Calculated properties

Task: estimate the DFT-HSE06 result for a (001)-oriented surface of La3 P1 Se2 in Immm, #71 (12.8 Å film).
Answer: work function Φ 2.4 eV

Task: estimate the rev-vdW-DF2 result for Zr substituting for Hf in HfS3 in P21/m (1 in 12).
Answer: substitution energy E<sub>sub</sub> -0.1 eV

Q: What does DFT-r2SCAN give for Ca<sub>2</sub>PdCuP<sub>2</sub> (calcium palladium copper phosphide) in P-6m2, #187?
A: The lattice parameter along the a axis is 4.034 angstrom and the cell length c is 8.168 angstrom.

Q: What does PET-OMAD-S (machine-learned potential) give for a (11-20)-oriented surface of intermetallic HfTaNb in P3m1, #156 (11.7 Å film)?
A: The surface energy σ is 2.0 J/m^2.